DFT results

* Mo2IrCo5 (Amm2, No. 38), +0.75% [010]/[100] shear strain: r2SCAN (remark: doubtful: the differences between the cells may be largely numerical noise or rounding) longest distance from Mo to its first shell of neighbours 2.670 Å
* Ca3CePd4 (P4/mmm): r2SCAN formation energy -0.68 eV per atom